Computed values

Q: What does r2SCAN give for Mo5N6 (P63/mcm)?
A: The net magnetization is 0.00 μ_B/atom.

Task: estimate the rev-vdW-DF2 result for ZnSb<sub>2</sub>Br<sub>2</sub> (R-3m, No. 166).
Answer: net magnetization 0.00 μ_B/atom

Q: What does PBEsol give for Cs<sub>2</sub>PoSeS (Imm2, No. 44)?
A: The net magnetization is 0.00 μ_B/atom.

Q: What does PBE give for Ti<sub>4</sub>ReGa<sub>3</sub> (I4/mcm, No. 140)?
A: The net magnetization is 0.16 μ_B/atom.

Task: estimate the r2SCAN result for CaAgBi (Pnnm, No. 58).
Answer: net magnetization 0.00 μ_B/atom

Task: estimate the r2SCAN result for LaCd<sub>2</sub>Si<sub>2</sub> (I4/mmm, No. 139).
Answer: net magnetization 0.00 μ_B/atom

Q: What does r2SCAN+rVV10 give for Cs<sub>6</sub>Te<sub>2</sub>ClF (Fm-3m, No. 225)?
A: The net magnetization is 0.00 μ_B/atom.

Task: estimate the r2SCAN+rVV10 result for NaCa3N (P63/mmc).
Answer: net magnetization 0.00 μ_B/atom

Q: What does r2SCAN+rVV10 give for TbOCl (R-3m) (remark: 4f moments left out)?
A: The net magnetization is 0.00 μ_B/atom.

Q: What does r2SCAN give for TbRe<sub>2</sub>SiC (Cmcm, No. 63) (remark: 4f moments left out)?
A: The net magnetization is 0.00 μ_B/atom.

Q: What does r2SCAN give for Sc<sub>2</sub>WC<sub>2</sub>N (P6<sub>3</sub>/mmc, No. 194)?
A: The net magnetization is 0.00 μ_B/atom.

Q: What does r2SCAN give for LiGa<sub>3</sub>Sb<sub>2</sub>Se<sub>2</sub> (P-4m2, No. 115)?
A: The net magnetization is 0.00 μ_B/atom.

Q: What does r2SCAN give for Zr<sub>2</sub>TiN<sub>3</sub> (P-3m1, No. 164)?
A: The net magnetization is 0.00 μ_B/atom.

Task: estimate the r2SCAN+rVV10 result for RbMo₂SbO₈ (Pcca, #54).
Answer: net magnetization 0.00 μ_B/atom

Q: What does r2SCAN+rVV10 give for La<sub>2</sub>Pt<sub>2</sub>I (P6<sub>3</sub>/mmc, No. 194)?
A: The net magnetization is 0.00 μ_B/atom.

Task: estimate the r2SCAN result for Y<sub>3</sub>Ni<sub>2</sub>Ge<sub>3</sub> (Cmcm, No. 63).
Answer: net magnetization 0.00 μ_B/atom

Task: estimate the HSE06 result for Li3ClF6 (Cmmm).
Answer: net magnetization 0.00 μ_B/atom

Task: estimate the r2SCAN result for YbCu<sub>2</sub>Ge<sub>2</sub> (I4/mmm, No. 139).
Answer: net magnetization 0.00 μ_B/atom

Q: What does r2SCAN+rVV10 give for shandite Rh3Sn2S2 (R-3m) (remark: the magnetic order is undecided)?
A: The net magnetization is 0.07 μ_B/atom.

Task: estimate the r2SCAN result for Sr<sub>2</sub>P (P-3m1, No. 164).
Answer: net magnetization 0.00 μ_B/atom

Task: estimate the r2SCAN result for FeP<sub>3</sub> (Im-3, No. 204).
Answer: net magnetization 0.23 μ_B/atom

Q: What does r2SCAN+rVV10 give for Cs2HfF6 (P-3m1)?
A: The net magnetization is 0.00 μ_B/atom.

Q: What does r2SCAN give for LiPdH<sub>2</sub> (P4/mmm, No. 123)?
A: The net magnetization is 0.00 μ_B/atom.

Task: estimate the r2SCAN+rVV10 result for Zr<sub>2</sub>MoO<sub>6</sub>F<sub>2</sub> (Cmm2, No. 35).
Answer: net magnetization 0.00 μ_B/atom

Q: What does r2SCAN give for Ca<sub>2</sub>Co<sub>3</sub>NiB<sub>4</sub> (C222, No. 21)?
A: The net magnetization is 0.00 μ_B/atom.

Task: estimate the HSE06 result for MgIn2O4 (Imma).
Answer: net magnetization 0.00 μ_B/atom

Task: estimate the r2SCAN+rVV10 result for lanthanum diselenide (P4/nmm, No. 129).
Answer: net magnetization 0.00 μ_B/atom

Task: estimate the LDA result for LiSrSb (F-43m, No. 216).
Answer: net magnetization 0.00 μ_B/atom

Task: estimate the r2SCAN+rVV10 result for Ba2BiScO5 (I4mm).
Answer: net magnetization 0.00 μ_B/atom

Task: estimate the r2SCAN result for CdSn<sub>2</sub>P<sub>2</sub> (I4<sub>1</sub>/amd, No. 141).
Answer: net magnetization 0.00 μ_B/atom

Task: estimate the r2SCAN result for RbHgF<sub>3</sub> (P2<sub>1</sub>/m, No. 11).
Answer: net magnetization 0.00 μ_B/atom

Task: estimate the r2SCAN result for cadmium selenocyanate (C2/m, No. 12).
Answer: net magnetization 0.00 μ_B/atom